Task: estimate the SG4 result for Zr2InAl in P4/mmm.
Answer: atomic volume 20.1 Å3/atom